DFT results

Calculations on an unsupported (001) nanosheet comprising 6 cationic layers of m-HfO2 (P21/c) (bare 2×1 supercell of 53 Å² with 2 Sm substituting for Hf and 1 O vacancy, dopants in cation layer 2 from the surface) with PBEsol on r2SCAN+rVV10 geometries (remark: the same calculation in r2SCAN+rVV10 missed its lab check; includes a move of the O vacancy to the surface; the doped film is only metastable with the dopants in the middle) yield a Sm dopant segregation energy from the center of the film (negative favors segregation) of -0.419 eV per Sm.

With r2SCAN on r2SCAN+rVV10 geometries, we obtain for an unsupported (-111) nanosheet comprising 6 cationic layers of m-ZrO2 (P21/c) (unpassivated, 44 Å² cell containing 2 Sm_Zr and 1 oxygen vacancy, dopants in the second cation layer from the surface) (remark: the same calculation in r2SCAN+rVV10 missed its lab check; includes a move of the O vacancy to the surface) a Sm dopant segregation energy from the center of the film (negative favors segregation) of -0.491 eV per Sm.